- 3C-silicon carbide, tungsten dopant on a silicon site, neutral defect with 2 unpaired electrons: PBEsol (partly with r2SCAN force constants) + T-matrix and Boltzmann transport (remark: the same calculation in r2SCAN missed its lab check; leaves out scattering by the defect's spin or reorientation; rough, as it's largely extrapolated to long waves; from a small supercell, whose images affect the defect strongly; the force constants are rough; sensitive to a small gap between the defect's levels) lattice thermal conductivity at 300 K (1e21 defects/cm³) 42.3 W/(m K)